Simulation summary

protonolysis channel of the gas-phase HfCl4 + CH3C(O)OH reaction leading to Hf(CH3C(O)O)Cl3 + HCl / transition-state theory with Eckart tunneling on ωB97M-V//ωB97X-D3(BJ) (remark: this method missed its lab check on rates; overstated, as the saddle lies below the reactants) / log10 of the reaction probability per collision (100 °C, high-pressure limit): -3.8 / log10 of the reaction probability per collision (200 °C, high-pressure limit): -4.1 / log10 of the reaction probability per collision (300 °C, high-pressure limit): -4.3 / log10 of the reaction probability per collision (400 °C, high-pressure limit): -4.4
N diffusion along the Σ9 (114)[1-10] symmetric tilt grain boundary in bcc Ta / r2SCAN (remark: this method missed its lab check) / migration barrier of the interstitial N (along [1-10]): 2.01 eV / migration barrier of the interstitial N (along [22-1]): 2.01 eV
non-crystalline Ga-Zn oxide of metal composition Ga:Zn = 5:1, O atom (bonded to 2 Ga and 1 Zn; 3.49 Å from the defect) at an O vacancy (charge 0; the missing O was bonded to 2 Ga and 1 Zn; nearest metals Ga at 1.2 Å, Ga at 1.6 Å, Zn at 2.5 Å, Ga at 3.1 Å and Ga at 3.3 Å) / HSE06 on r2SCAN geometries (remark: such values missed their lab check; a learned potential made the glass) / quadrupole coupling C_Q of ¹⁷O: 5.81 MHz
Co monomer on Cu(100) with a quarter of the first-layer atoms replaced by Au / transition-state theory on PBEsol with r2SCAN+rVV10's prefactor (remark: not checked against measurements; the added element's arrangement is assumed) / rate per path of hopping in the easiest direction (25 °C): 0.10 s⁻¹ / rate per path of hopping in the easiest direction (100 °C): 54 s⁻¹ / rate per path of hopping in the easiest direction (250 °C): 69000 s⁻¹ / rate per path of hopping in the easiest direction (400 °C): 3.6e+06 s⁻¹
β-phase ZrF4(-111), reaction Zr(NMe2)2* + F* + HNMe2(g) → Zr(NMe2)3* + HF(g) at a top Zr atom (originally bonded to 6 F), lateral cell area of 1.80 nm² / r2SCAN+rVV10 (remark: not checked against measurements; a state may be metastable) / reaction energy of the ligand's uptake: 1.44 eV
Si on Ga's site near the interface of amorphous SiO2 on amorphous InGaZnO4, 0.7 Å into the amorphous InGaZnO4 from interface 2, at a site bonded to 4 O, Fermi level at the VBM of amorphous InGaZnO4, against Si and α-Ga / HSE06 (remark: one site in one model; a hybrid's energy for a metal is a doubtful reference; not checked against measurements) / formation energy (charge +1): -4.45 eV
a single Y adatom on bare NiSi(010), in the setting Pnma, whose b is the shortest axis / r2SCAN+rVV10 (remark: this method missed its lab check on barriers; the adatom is metastable, as it's lower once it enters or rearranges the surface; it may sink or react before it hops; probably depends on the cell's size; the thin slab distorts; the surface is metastable, as it has a lower form) / hopping diffusion barrier in the second easiest direction: 1.470 eV
β-Si3N4(0001) with 6.0 NH2 and 6.0 NH per nm², band of the antisymmetric deformation of CH3 bonded to N (mixed with the antisymmetric deformation of CH3 bonded to C; 4 modes per cell) at the reacting site after the step N-H* + Mo(NtBu)2(NMe2)2 → N-Mo(NtBu)2(NMe2)* + HNMe2, 1.5 nm² cell / PBEsol (remark: not checked against measurements; the product may have lower forms) / infrared intensity (per cell, field normal to the surface): 13 km/mol
gaseous Pd(NH2)(acac), name: (acetylacetonato)(amido)palladium / binary-encounter-Bethe (BEB) theory on Hartree-Fock orbitals with an ωB97M-V threshold (remark: not checked against measurements) / total electron-impact ionization cross section at 70 eV: 20.9 Å² / total electron-impact ionization cross section at 100 eV: 21.0 Å² / total electron-impact ionization cross section at 200 eV: 17.5 Å² / total electron-impact ionization cross section at 500 eV: 10.7 Å² / total electron-impact ionization cross section at 1000 eV: 6.58 Å²
zinc-blende GaAs (F-43m), O on As's site next to Si on Ga's site, charge +2, Cs symmetry, local vibrational mode: the 3rd highest of 4 / HSE06 at r2SCAN's lattice / harmonic wavenumber (64-site cell, one k-point): 402 cm-1
In adatom on Pt(100) / transition-state theory on PBEsol with r2SCAN+rVV10's prefactor (remark: the same calculation in r2SCAN+rVV10 missed its lab check on barriers; the prefactor is assumed, and may be tenfold off) / rate per path of exchange with a surface atom (25 °C): 0.75 s⁻¹ / rate per path of exchange with a surface atom (100 °C): 270 s⁻¹ / rate per path of exchange with a surface atom (250 °C): 230000 s⁻¹ / rate per path of exchange with a surface atom (400 °C): 9.7e+06 s⁻¹
Sb on Ti's site in amorphous Ti38B25N37, mean over sites / RPBE on r2SCAN geometries (remark: not checked against measurements; a learned potential made the glass) / substitution energy (against bulk Sb and bulk Ti): 4.89 eV